Computed values

Calculations on HgCuSeCl (#55) with r²SCAN shifted to the HSE06 gap yield a computed energy difference ΔE (absorption onset minus band gap) of 0.35 eV, a threshold energy for direct absorption of 10 per micrometer of 2.55 eV, an absorption coefficient at 589 nm from direct transitions of 4.1 per μm and an ideal solar cell efficiency for a 0.5 μm thick absorber with direct absorption only of 19.3 %.